DFT results

ZrTiH2 (No. 47), +2% uniaxial strain along [010] by RPBE => density of states within about 0.2 eV of the Fermi level 0.616 states/eV per atom, mean Fermi velocity 2.719 10⁵ m/s, energy relative to the unstrained cell 1.832 meV/atom, uniaxial stress, positive in tension 2.253 GPa
Zr2TiPdSi4 (Pm), -2.4% biaxial strain in the (010) plane by DFT (r2SCAN) => density of states within about 0.2 eV of the Fermi level 0.421 states/eV per atom, energy relative to the unstrained cell 11.28 meV/atom, mean in-plane stress, positive in tension -4.768 GPa
In (No. 194) by LDA (VWN) (remark: doubtful) => density of states within about 0.2 eV of the Fermi level 0.494 states/eV per atom, mean Fermi velocity 10.88 10⁵ m/s
CoPdSi2 (P21), -2.4% uniaxial strain along [100] by DFT (r2SCAN) => density of states within about 0.2 eV of the Fermi level 0.396 states/eV per atom, energy relative to the unstrained cell 3.285 meV/atom, uniaxial stress, positive in tension -3.603 GPa
1T-TaSe2 (P-3m1), at 2 GPa by DFT (r2SCAN) => density of states within about 0.2 eV of the Fermi level 0.439 states/eV per atom, mean Fermi velocity 6.176 10⁵ m/s
Ta3Al5 (No. 123) by DFT-PBE (remark: doubtful) => density of states within about 0.2 eV of the Fermi level 0.404 states/eV per atom
ZrN (Fm-3m), on the lattice of TiN by DFT-PBE => density of states within about 0.2 eV of the Fermi level 0.255 states/eV per atom, mean Fermi velocity 12.31 10⁵ m/s
AlB3N2P2 (No. 156), at 1 GPa by PBE+D3(BJ) => density of states within about 0.2 eV of the Fermi level 0.156 states/eV per atom
Pd5Ge2Si3 (No. 12) by DFT (LDA) => density of states within about 0.2 eV of the Fermi level 0.339 states/eV per atom
NaAuH2O2 (No. 6) by r2SCAN+D4 => density of states within about 0.2 eV of the Fermi level 0.097 states/eV per atom
InBAsSb (No. 6) by r2SCAN+rVV10 => density of states within about 0.2 eV of the Fermi level 0.292 states/eV per atom
Ta2MoN3 (P-6m2), at 4 GPa by BLYP (remark: doubtful: the average over energy may be far from the value at the Fermi level itself, and can even change the other way) => density of states within about 0.2 eV of the Fermi level 0.414 states/eV per atom